Computed values

1. NbO (space group Pm-3m), (110) surface, 10.9 Å film: r2SCAN meta-GGA specific surface energy 2.4 J m⁻²
2. Al3InO6 (space group R3, No. 146), Si replacing Al (SiAl) (site 1 of 3), 1 in every 12 substituted: DFT (PBE) cell parameter a 5.013 Å, c-axis length 13.49 Å, doped-site bond distance d_avg, averaged over the 6 nearest neighbours 1.845 Å, ΔV/V (per-atom volumes) 0.508 %
3. CuPd2Li (space group Fm-3m, No. 225): DFT (PBEsol) (remark: doubtful) electronic density of states near the Fermi level (within about 0.2 eV) 0.443 states/eV per atom, avg. Fermi velocity vF 2.700 10⁵ m/s
4. HfTiSi4 (space group C2/m), (001) surface, 6.4 Å film: DFT (PBEsol) work function Φ 4.8 eV